Simulation summary

- Li5AgV2S6Se2 (space group Cm, #8): r2SCAN meta-GGA E_f -1.12 eV/atom
- LaNi2GeSb (space group P4/nmm): DFT (PBEsol) E_f -0.78 eV/atom
- MoW3ReS9Te (space group Cm, #8): r2SCAN+D3(BJ) E_f -0.79 eV/atom
- Ga2SiSe (space group I-42d, #122): MACE-MPA-0 (machine-learned potential) E_f -0.21 eV/atom
- Cs2CdSbH (space group P21/m, #11): r2SCAN meta-GGA E_f -0.44 eV/atom
- CdZnS2 (space group Pmc21, #26): DFT-LDA (remark: doubtful: it includes the strain energy of another functional's geometry) E_f -0.78 eV/atom
- Cs3RbSe12 (space group P1, #1): MS-B86bl (remark: doubtful: it includes the strain energy of another functional's geometry) E_f -0.55 eV/atom
- B-V2O5 (space group C2/c, #15): r2SCAN meta-GGA E_f -2.46 eV/atom; vs observed: V2O5 (orthorhombic, Pmmn): formation enthalpy -1551 kJ/mol (298 K)
- RuPt3 (space group P4/mmm, #123): MS-B86bl (remark: doubtful: it includes the strain energy of another functional's geometry) E_f -0.03 eV/atom
- Ta12OsRu3 (space group I4/mmm, #139): r2SCAN meta-GGA E_f -0.31 eV/atom
- Rh2ZnPdBi8 (space group I4/mmm, #139): r2SCAN-L E_f -0.10 eV/atom
- HfNb2WN4 (space group P-6m2, #187): HSE06 hybrid DFT (remark: doubtful: it includes the strain energy of another functional's geometry) E_f -0.99 eV/atom
- Sn2GeTeSe3 (space group Cm, #8): DFT (PBEsol) E_f -0.27 eV/atom
- BaAgGaGe2 (space group I-4m2): PET-MAD-S 1.6 (machine-learned potential) E_f -0.41 eV/atom
- Mg2HgSe3 (space group Cc, #9): r2SCAN meta-GGA E_f -1.05 eV/atom
- Hf4CoBi2 (space group I4/mcm, #140): r2SCAN meta-GGA E_f -0.33 eV/atom
- Pt2CuZn (space group R-3m, #166): DFT (PBEsol) E_f -0.28 eV/atom
- Ba4Mg4Al3Ga (space group I4mm, #107): WC (remark: doubtful: it includes the strain energy of another functional's geometry) E_f -0.24 eV/atom
- BiIn3S6 (space group P21/m, #11): DFT-LDA (remark: doubtful: it includes the strain energy of another functional's geometry) E_f -0.60 eV/atom
- Mg6Zn2SeS5Te2 (space group Fmm2, #42): r2SCAN meta-GGA E_f -1.30 eV/atom
- MnFe4Co2 (space group Fmm2, #42): optB88-vdW (remark: doubtful: it includes the strain energy of another functional's geometry) E_f 0.03 eV/atom
- Hf2RhZn (space group P4/mmm, #123): r2SCAN+rVV10+SOC (remark: doubtful: it includes the strain energy of another functional's geometry) E_f -0.55 eV/atom
- ZrSnSe4 (space group P21/m, #11): optB86b-vdW (remark: doubtful: it includes the strain energy of another functional's geometry) E_f -0.82 eV/atom
- AuSnAs (space group P3m1, #156): DFT (PBEsol) E_f -0.06 eV/atom
- Ba5Bi2O2 (space group C2/m, #12): N12 (remark: doubtful: it includes the strain energy of another functional's geometry) E_f -1.50 eV/atom
- Cs2Sn2O3 (space group R-3m, #166): r2SCAN meta-GGA E_f -1.56 eV/atom
- chalcopyrite MgSiAs2 (space group I-42d): DFT (PBEsol) E_f -0.29 eV/atom
- Cs2CdGeO4 (space group I-4): DFT (PBEsol) E_f -1.59 eV/atom
- Cu2ZnTiS4 (space group Pmn21, #31): HSE06 hybrid DFT E_f -0.88 eV/atom
- CoTeO3 (space group Pnma): rev-vdW-DF2 (remark: not the ground state; doubtful: it includes the strain energy of another functional's geometry) E_f -0.98 eV/atom
- Fr3Cu3Sb2 (space group R-3m, #166): HSE06 hybrid DFT E_f -0.27 eV/atom
- CuAgSi4P6 (space group Cm): SevenNet-l3i5 (machine-learned potential) E_f -0.17 eV/atom